Simulation summary

With r2SCAN+rVV10, we obtain for interstitial hydrogen near the interface between amorphous Al2O3 and monolayer MoS2 (within amorphous Al2O3, 1.0 Å off interface 1, attached to 1 O in charge state q = +1, to 1 S in charge state q = -1) (remark: one site in one model; shallow levels aren't counted) a stable net charge for a Fermi energy anywhere between the band edges of the MoS2 monolayer of 1 e.
Calculations on O on S's site near the interface of amorphous HfO2 on monolayer MoS2 (2.1 Å into the monolayer MoS2 from interface 1, at a site bonded to 3 Mo) with r2SCAN+rVV10 (remark: one site in one model; shallow levels aren't counted) yield a stable net charge for a Fermi energy anywhere between the band edges of the MoS2 monolayer of 0.00 e.
Calculations on an O vacancy near the interface of amorphous SiO2 on monolayer MoS2 (interface 1, depth 4.1 Å into a-SiO2, 2 silicon neighbors) with r2SCAN+rVV10 (remark: one site in one model; shallow levels aren't counted) yield a stable net charge for a Fermi energy anywhere between the band edges of the MoS2 monolayer of 0.00 e.